Simulation summary

Crystal	Space group	Case	Method	Remark	Result
Ca1 Co2 Ge2	I4/mmm	-	r2SCAN	the magnetic order is undecided	maximum local moment m_max 0.55 μ_B; μ_0M_s 0.00 T; abs((N_↑ − N_↓)/(N_↑ + N_↓)) at E_F 0.00 %; energy change from FM to the most stable non-FM ordering -1 meV per magnetic atom
As2 B1 Rb3	C2/c	(1 1 -1) face	r2SCAN	-	ionization energy 2.99 eV
Li4 O8 V1 Y3	C2	-	r2SCAN+U	-	energy of bipolar splitting 0.00 eV
Pb3GeO5	P21	-	HSEsol	-	formation enthalpy -1.35 eV per atom
O8 Si2 V3	P2₁/c	-	HSE06	-	formation enthalpy -2.77 eV per atom
La4 Li8 Nb7 O28 Ti1	Pm	-	r2SCAN	-	formation enthalpy -3.02 eV per atom
Al1 Mn4 V3	Pmmm	-	r2SCAN	-	B_0 99 GPa
MgCd2Te3	Cc	-	HSE06	-	calculated smallest valence-to-conduction band separation at the same k-point 2.15 eV; calculated electronic band gap E_g with SOC included 1.86 eV
Na2 O4 Os1	P-62m	-	DD-RSH-CAM with spin-orbit coupling	-	calculated bandgap difference (lowest direct − fundamental, DD-RSH-CAM) 0.07 eV
Gd1 O4 V2	I4₁/amd	-	r2SCAN	-	maximum local moment m_max 6.82 μ_B; μ_0M_s 0.00 T; energy change from FM to the most stable non-FM ordering -71 meV per magnetic atom
B4 Mo1 Nb2 Ti3	Amm2	-	r2SCAN	-	density ρ 6.57 g/cm3; decomposition energy ΔE_d (compound minus competing phases) 32 meV/atom; E_coh 6.43 eV per atom; N(E_F) 0.55 per eV per atom
Na1 S4 Y1 Zr1	P2/m	-	AFQMC on the volume (against r2SCAN)	-	auxiliary-field quantum Monte Carlo correction to the volume -2.3 %
Ni9 O10	P-1	(1 0 -3) face	r2SCAN	-	ionization energy 5.01 eV
ilmenite-type manganese metastannate	-	-	the RPA on the spins' coupling (on r2SCAN+U's orbitals)	-	FM stabilisation energy in the random-phase approximation (RPA) -12 meV per magnetic atom
nickel chromate (NiCrO₄)	Cmcm	-	r2SCAN	-	shear modulus 57 GPa; Young modulus 140 GPa
Co5 Fe1 Ga6	Immm	-	r2SCAN	-	maximum local moment m_max 1.65 μ_B; μ_0M_s 0.00 T; abs((N_↑ − N_↓)/(N_↑ + N_↓)) at E_F 0.00 %
PbGa2GeS6	Fdd2	-	r2SCAN+rVV10	-	net magnetic moment μ 0.00 Bohr magnetons per atom
Fe8 Ga4 Y1	I4/mmm	-	r2SCAN	-	formation enthalpy -0.15 eV per atom
HfNb2Mo	F-43m	(110) surface	r2SCAN	-	surface formation energy 2.15 J/m²
chalcopyrite BeSnAs₂	-	(1 1 4) face	r2SCAN	may be polar	surface formation energy 0.92 J/m²
Np1 S3 Y2	I4/mmm	-	r2SCAN	-	density ρ 6.57 g/cm3; decomposition energy ΔE_d (compound minus competing phases) 1 meV/atom; E_coh 5.78 eV per atom; N(E_F) 0.54 per eV per atom
F1 Na1 Sr1 Te1	P4/nmm	-	r2SCAN+rVV10	-	formation enthalpy -2.48 eV per atom
Bi1 O10 V5	P1	-	r2SCAN+U	-	formation enthalpy -2.34 eV per atom
ordered Hg₀.₇₅Zn₀.₂₅Te	I-42m	(1 0 2) face	r2SCAN	-	surface formation energy 0.19 J/m²